compound	space group	case	experimental value	functional	remark	result
ordered Ga0.2Al0.8N	I4/m	-	-	PET-OMat-S+D3(BJ) (machine-learned potential)	-	formation energy -1.18 eV atom⁻¹
HfTaNbC2	Imm2	+1% equibiaxial strain in (001)	-	r2SCAN	without LO-TO splitting	highest phonon wavenumber at q = 0 (without LO–TO splitting) 636 1/cm
PbNb2O6	C2/m	+3% equibiaxial strain in (001)	-	r2SCAN	-	strain energy per atom 15.70 meV per atom; mean in-plane normal stress in the tension-positive convention 5.554 GPa
Tl2Ga2S3Se	R3m	-	-	r2SCAN	-	electron effective mass 0.11 m₀
alpha-NaAlO2	R-3m	-	NaAlO2 (Pna21): formation enthalpy -1133 kJ/mol, or -2.936 eV/atom (298 K)	RPA@r²SCAN	-	formation energy -2.88 eV atom⁻¹
Ga3PSb2	P3m1	-	-	PBEsol	-	volume 25.6 A^3/atom
In7P5As2	R3m	-	-	SCAN+rVV10	-	directional harmonic mean hole mass ⟨1/m_h*⟩⁻¹ 0.119 m₀
Ti3TeO5	P31m	-	-	SevenNet-0+D3(BJ) (machine-learned potential)	-	formation energy -2.54 eV atom⁻¹